DFT results

According to PET-OMAD-S (machine-learned potential), a neutral B interstitial in W3MoN4 (P3m1) (32-atom supercell, referenced to the pure elements) has a defect formation energy of 0.54 eV.